With RPBE, we obtain for Sb substitution for Si at the (114)[11̄0] symmetric tilt GB in C11b-type WSi₂ (one solute atom per 0.82 nm²) (remark: not checked against measurements) a minimum segregation energy over all sites, relative to a substitutional site in bulk WSi₂ (negative if bound) of -0.94 eV.